Task: estimate the r2SCAN+U result for Mg₂CoO₄ (Fd-3m).
Answer: largest atomic magnetic moment 3.06 μB, magnetisation μ_0M 0.00 T and energy gain of the FM state over the most stable alternative spin configuration -50 meV per magnetic atom

Task: estimate the r2SCAN+U result for FeTiO₃F (P4₁).
Answer: largest atomic magnetic moment 3.94 μB, magnetisation μ_0M 0.00 T and energy gain of the FM state over the most stable alternative spin configuration -119 meV per magnetic atom

Task: estimate the HSE06 result for CaSi₂B₂O₈ (P-1).
Answer: calculated minimum vertical gap between the valence and conduction bands 8.40 eV

Task: estimate the r²SCAN result for the (111) surface of TiP2S6 (Fdd2).
Answer: surface energy 0.2 J/m2

Task: estimate the r2SCAN+rVV10 result for LaW₂As₅ (P2₁/m).
Answer: E_f -0.4 eV atom⁻¹

Task: estimate the r2SCAN+rVV10 result for ZrOSe (R-3m).
Answer: density 5.73 g/cm³, energy above the lowest-energy combination of other phases 55 meV/atom and cohesive energy of the solid 6.47 eV atom⁻¹

Task: estimate the r²SCAN result for the (101) Co₂SiB surface (P2₁).
Answer: work function 4.7 eV

Task: estimate the r²SCAN result for Fe₂Ni₃Si₃ (Cmcm).
Answer: energy above the lowest-energy combination of other phases 27 meV/atom and electronic DOS g(E_F) 0.33 per eV per atom

Q: What does r2SCAN+rVV10 give for Ga₂SiTe (I-42d)?
A: The E_f is -0.2 eV atom⁻¹.

Task: estimate the r²SCAN result for BaMnTaN₃ (C2/c).
Answer: density 7.83 g/cm³, energy above the lowest-energy combination of other phases -2 meV/atom and cohesive energy of the solid 5.71 eV atom⁻¹

Task: estimate the r²SCAN result for LaLuMg₂ (Fm-3m).
Answer: bulk modulus K 39 GPa

Q: What does r²SCAN give for TiMo₃B₈ (R3m)?
A: The V/N is 9 Å³/atom.

Task: estimate the r²SCAN result for Cr2ReO6 (P42/mnm) (remark: the magnetic order is undecided).
Answer: net spin moment 0.0 μB/atom

Task: estimate the r²SCAN result for BaSb₂O₆ (P-31m).
Answer: net spin moment 0.0 μB/atom

Q: What does r²SCAN give for Li₂YFe₃Te₆ (P-31m)?
A: The bulk modulus K is 49 GPa.

Q: What does r²SCAN give for TiTa₃N₆ (Ia-3)?
A: The E_f is -1.3 eV atom⁻¹.

Q: What does r2SCAN+U give for CuSiO₃ (Pnma)?
A: The rigidity modulus is 40 GPa and the Young's modulus is 95 GPa.

Q: What does r2SCANh give for Mg3W2H18 (R-3c)?
A: The E_f is -0.1 eV atom⁻¹.

Task: estimate the r2SCAN+U result for NiMnAl₂O₆ (R3) (along: 0 0 1).
Answer: ideal tensile strength in the [001] direction 49.9 GPa and critical tensile strain ε_c at peak stress 18 %

Task: estimate the r2SCAN+rVV10 result for the (010) KTiTe₂ surface (Cm).
Answer: surface energy 0.4 J/m2

Task: estimate the r²SCAN result for PdHf₂O₆ (Pnma).
Answer: V/N 11 Å³/atom

Task: estimate the r²SCAN result for Co₄Zn (R-3m).
Answer: density 8.94 g/cm³, energy above the lowest-energy combination of other phases 59 meV/atom, cohesive energy of the solid 4.04 eV atom⁻¹ and electronic DOS g(E_F) 0.51 per eV per atom

Task: estimate the PBEsol result for ScVN₂ (I4₁/amd).
Answer: E_f -1.6 eV atom⁻¹

Task: estimate the r2SCAN+rVV10 result for Zn₃SnO₅ (Pmn2₁).
Answer: density 6.26 g/cm³, energy above the lowest-energy combination of other phases 13 meV/atom and cohesive energy of the solid 4.28 eV atom⁻¹